{"formula": "Zr3Ni", "sg": "Pnma", "case": "(100) surface, no spin", "xc": "r²SCAN", "surface formation energy [J m⁻²]": 1.79}
{"formula": "CaB2C2", "sg": "I4/mcm", "case": "(001) surface plane", "xc": "r²SCAN", "remark": "may be polar", "surface formation energy [J m⁻²]": 1.88}
{"formula": "Be2PN3", "sg": "Cc", "case": "(101) surface plane", "xc": "r²SCAN", "remark": "may be polar", "surface formation energy [J m⁻²]": 2.70}
{"formula": "Zr2VSi2", "sg": "P4/mbm", "case": "(310) surface", "xc": "r²SCAN", "surface formation energy [J m⁻²]": 2.08}